DFT results

1. HfTi2N4 [Cmcm, no. 63], neutral titanium monovacancy, 42-atom cell: HSE electronic density of states near the Fermi level (within about 0.4 eV) 0.168 states/eV per atom
2. Ti4SiBi2(101) surface [I4/mcm, no. 140], 8.9 Å film: HSEsol computed band gap 0.00 eV
3. Hf2Mo2C3(001) surface [C2/m, no. 12], 15.6 Å film: rev-vdW-DF2 electronic density of states near the Fermi level (within about 0.2 eV) 0.507 states/eV per atom
4. Ta3Nb4Co6(10-11) surface [R-3m, no. 166], 8.4 Å film: HISS computed band gap 0.00 eV
5. VPt14Ni [P4/mmm], neutral Pt vacancy (site 2 of 5), 32-atom cell, from the pure elements: GGA-PBEsol defect formation energy 1.02 eV
6. HgZn2Te3(100) surface [I-4m2, no. 119], 4.4 Å film: r²SCAN computed smallest direct gap 1.887 eV
7. Ag3BiO4 [P-43n]: GGA-PBEsol shear sound speed (polycrystalline) 0.899 km/s, θD^el 126.7 K
8. RuCuAl4(101) surface [P4/nbm, no. 125], 11.7 Å film: v2-sregTM work function 4.70 eV
9. potassium tetrafluoromanganate(III) [P21/c, no. 14], neutral potassium self-interstitial, 24-atom cell, from the pure elements: r²SCAN (remark: doubtful) defect formation energy -0.59 eV
10. Hf2TiN2(001) surface [C2/m, no. 12], 11.3 Å film: HSE work function 3.03 eV
11. chalcopyrite silver aluminium selenide, substitutional oxygen on the selenium site, 1 in 16: MACE-MPA-0 (machine-learned potential) substitution energy -2.42 eV
12. K2SCl4Br2(101) surface [I4/m, no. 87], 5.7 Å film: r²SCAN surface energy γ 0.09 J m⁻²
13. YGaI [P-3m1], sheet, 2 layers: rVV10 electronic density of states near the Fermi level (within about 0.2 eV) 0.194 states/eV per atom
14. Pd4Ge4SeS3 [P1]: PET-OMat-S (machine-learned potential) volume 18.0 A^3/atom
15. Nb4CuSi [P4/mcc, no. 124], substitutional gold on the copper site, 1 in 4: GGA-PBEsol substitution energy -0.05 eV
16. Ca3Pd2 [R-3, no. 148], neutral palladium-on-calcium antisite defect (10-fold site), 30-atom cell: GGA-PBEsol electronic density of states near the Fermi level (within about 0.4 eV) 0.437 states/eV per atom
17. HgZn6S5Se2 [R3m, no. 160], neutral zinc monovacancy (site 4 of 6), 42-atom cell, from the pure elements: r2SCAN+SOC (remark: doubtful: it includes the strain energy of another functional's geometry) defect formation energy 4.30 eV
18. CaIr2RhAl4(10-10) surface [R-3m, no. 166], 4.9 Å film: GGA-PBEsol surface energy γ 1.75 J m⁻²
19. Mg2Cd3Te5 [Imm2, no. 44]: LDA (remark: doubtful: it includes the strain energy of another functional's geometry) formation energy per atom -0.53 eV per atom
20. ScCoP [P31m, no. 157], neutral phosphorus monovacancy (next to 6 Co and 3 Sc), 27-atom cell: PBEsol+SOC (remark: doubtful: the result may owe much to the strain of another method's geometry) cell spin magnetic moment 4.226 Bohr magnetons, largest atomic spin magnetic moment 0.680 Bohr magnetons
21. L12 CrCo3: HISS (remark: doubtful: the cell isn't fully relaxed) computed band gap 0.00 eV
22. CrClBr2 [C2/m, no. 12], 2D slab, 2 layers: HSE ionization potential 7.59 eV
23. Si2CSn [Fmm2], (100) surface, 16.5 Å film: HSE ionization potential 5.03 eV
24. Mg3AuZn2(110) surface [P4/mmm, no. 123], 7.0 Å film: GGA-PBEsol (remark: doubtful) electronic density of states near the Fermi level (within about 0.2 eV) 0.425 states/eV per atom